Task: estimate the r2SCAN result for BaCu$_{2}$Ni (R3m, no. 160) (at the lattice parameters of BaIr$_{2}$Ni).
Answer: product of resistivity and electron mean free path in the ab plane 10.82 10⁻¹⁶ Ω m² and ρ$_{0λ}$ along c 34.21 10⁻¹⁶ Ω m²